hybrid DFT (HSE06) gives the Ga(Al)–S(N) complex in 2H-aluminium nitride (most favourable atomic arrangement for each defect charge) (remark: not checked against measurements) an E_f(strained) − E_f(unstrained) for q = -1 at E_F = E_VBM, hydrostatic ΔV/V_0 = -1.5% of 398 meV, an E_f(strained) − E_f(unstrained) for q = -1 at E_F = E_VBM, hydrostatic ΔV/V_0 = +1.5% of -393 meV, a ΔE_form (-2% biaxial strain, (001) plane, q = -1, E_F at VBM) of 795 meV, a ΔE_form (+2% biaxial strain, (001) plane, q = -1, E_F at VBM) of -857 meV, a formation energy at -1% strain under [100] uniaxial stress relative to the unstrained crystal, charge state -1, energetically most favourable orientation, Fermi level at the valence band maximum of 148 meV and a formation energy at +1% strain under [100] uniaxial stress relative to the unstrained crystal, charge state -1, energetically most favourable orientation, Fermi level at the valence band maximum of -157 meV.

hybrid DFT (HSE06) gives the Ga(In)–O(i) complex in bixbyite indium sesquioxide (most favourable atomic arrangement for each defect charge) (remark: not checked against measurements) a hydrostatic strain-induced shift in formation energy for charge state q = 0 at ΔV/V = -1.5% of -4 meV, a hydrostatic strain-induced shift in formation energy for charge state q = 0 at ΔV/V = +1.5% of 3 meV, a formation energy relative to the unstrained crystal at -2% biaxial strain in the (001) plane, most stable orientation, defect charge 0 of -61 meV, a formation energy relative to the unstrained crystal at +2% biaxial strain in the (001) plane, most stable orientation, defect charge 0 of -31 meV, an E_form(ε = -1%) − E_form(ε = 0), uniaxial σ ∥ [110], q = 0, lowest-energy orientation of -30 meV and an E_form(ε = +1%) − E_form(ε = 0), uniaxial σ ∥ [110], q = 0, lowest-energy orientation of -38 meV.